First-principles data

| formula | symmetry | system | functional | ionization energy [eV] |
|---|---|---|---|---|
| KLiS | #129 | (001) facet | r2SCAN+rVV10 | 2.84 |
| Ag2CdSiSe2S2 | #7 | (010) facet | r2SCAN | 5.79 |
| Th2Al2C3 | #58 | (031) facet | r2SCAN | 3.00 |
| Zn4TeSe3 | #121 | (102) facet | r2SCAN+rVV10 | 5.79 |
| Li3La2(BO3)3 | #14 | (100) facet | r2SCAN | 5.09 |
| HgCdS2 | P3m1 | (11-20) surface | r2SCAN+rVV10 | 5.90 |
| lanthanum yttrium oxide | #73 | (111) facet | r2SCAN | 5.06 |
| TiSnS3 | #62 | (001) facet | r2SCAN+rVV10 | 5.37 |
| SrGaSbO5 | C2/c | (100) surface | r2SCAN | 6.01 |
| Ca2ZnAsN | #123 | (101) facet | r2SCAN+rVV10 | 2.99 |
| MgAlBO4 | Pnma | (100) surface | r2SCAN | 5.11 |
| ThTi2O6 | C2/m | (20-1) surface | r2SCAN+rVV10 | 7.58 |
| Pb4SnTe5 | #139 | (110) facet | r2SCAN+rVV10 | 4.62 |
| chromium(III) fluoride | #167 | (01-12) facet | r2SCAN+U | 8.29 |
| GaSiTe | #166 | (0001) facet | r2SCAN | 5.26 |
| barium trisulfide | #113 | (101) facet | r2SCAN | 4.58 |